NaGdO$_2$ (space group I4$_1$/amd), +2% isotropic strain within the (001) plane / DFT-PBE / magnetic moment 1.75 μ_B/atom
MnGa$_2$Se$_4$ (space group I-42m) / hybrid DFT (HSE06) / magnetic moment 0.00 μ_B/atom
Ru$_3$Ni$_3$P$_4$ (space group Pmm2), -1.6% uniaxial deformation along [001] / DFT-PBE / magnetic moment 0.05 μ_B/atom
Pb$_2$FeTaO$_6$ (space group Fm-3m), spins antiparallel between neighbouring (001) planes / DFT-PBEsol / magnetic moment 0.00 μ_B/atom
TiVO$_4$ (space group Cmmm), +1% uniaxial deformation along [001], cell otherwise fixed / DFT-PBE / magnetic moment 0.17 μ_B/atom
HfVTi2O8 (space group Cmm2), +0.5% biaxial strain in the (100) plane / DFT-PBEsol / magnetic moment 0.08 μ_B/atom
K$_2$NaMn$_2$F$_7$ (space group I4/mmm) / PBE+U / magnetic moment 0.00 μ_B/atom
CdMnS2 (space group P3m1) / HSE03 (remark: not the ground state) / magnetic moment 1.25 μ_B/atom
LiHgVF$_6$ (space group P-31c) / PBE+U / magnetic moment 0.22 μ_B/atom
Fe6ZnSi (space group P2/m), -1.6% uniaxial strain along [100] / DFT-PBE / magnetic moment 1.65 μ_B/atom
B2 CuZr, (111) biaxial strain, ε$_∥$ = +3%, ε$_⊥$ = 0 / LDA (VWN) / magnetic moment 0.00 μ_B/atom
B2 VRu (space group Pm-3m) / DFT-PBE / magnetic moment 0.30 μ_B/atom
V$_2$SSe$_2$ (space group P-3m1), under 2 GPa / rSCAN (remark: doubtful: the run may have ended in a false, metastable or unconverged electronic or spin state) / magnetic moment 0.80 μ_B/atom
BiFeO3 (space group P4mm), at 1 GPa / rev-vdW-DF2 / magnetic moment 0.00 μ_B/atom [measured: BiFeO3 (perovskite): saturation moment per atom 0.01 μB (in a saturating field, 5 K, weak ferromagnetism of canted antiferromagnet, epitaxial film, SQUID magnetometry)]
FeCo$_2$Ni$_4$Au (space group Pmm2), +2% isotropic strain within the (100) plane / WC / magnetic moment 1.05 μ_B/atom
Mo2ReS8Ti (space group No. 187) / DFT (LDA) / magnetic moment 0.00 μ_B/atom
CoNi$_2$Cu (space group C2/m), +1% isotropic strain within the (001) plane / DFT (LDA) / magnetic moment 0.67 μ_B/atom
EuCa2InN3 (space group Cmcm) / PBE+U / magnetic moment 1.00 μ_B/atom
IrRuCo2 (space group P4/mmm) / DFT (LDA) / magnetic moment 0.35 μ_B/atom
VMn$_2$Sn (space group Ama2) / revPBE (remark: doubtful) / magnetic moment 0.73 μ_B/atom
InCrV$_2$O$_8$ (space group C2/m), -3% isotropic strain within the (001) plane / DFT-PBE / magnetic moment 0.25 μ_B/atom
Fe$_4$Co$_3$ (space group R3) / DFT (r2SCAN) / magnetic moment 2.33 μ_B/atom
Fe$_3$Ni$_5$ (space group Pmm2) / DFT-PBE / magnetic moment 1.37 μ_B/atom
HfZrCrN$_3$ (space group P3m1), +0.75% uniaxial deformation along [1-100] / DFT-PBEsol / magnetic moment 0.00 μ_B/atom